{"compound": "InGaZnO4 in the amorphous phase", "system": "In atom (with a share of the trapped electrons; neighbours O at 2.11, 2.15 and 2.18 Å; nearest metal In at 2.84 Å; 1.31 Å from the defect) at an O vacancy (charge 0; the missing O was bonded to 3 In and 1 Zn; nearest metals In at 1.3 Å, In at 2.1 Å, Zn at 2.2 Å, In at 2.9 Å and Ga at 3.0 Å)", "method": "r2SCAN meta-GGA", "remark": "a learned potential made the glass", "Δn_s in the atomic sphere relative to the same atom without the defect": 0.17}